First-principles data

AgPtZn2 (space group Pmmm, No. 47) | HISS | mean density of states in a window of roughly ±0.2 eV centred on E_F 0.239 states/eV per atom | average band velocity magnitude at E_F 11.78 10⁵ m/s
Cu, uniaxial strain ε = +1% along [110] | PET-OMat-S (machine-learned potential) | strain energy 0.477 meV atom⁻¹ | σ_uniaxial (tensile > 0) 1.252 GPa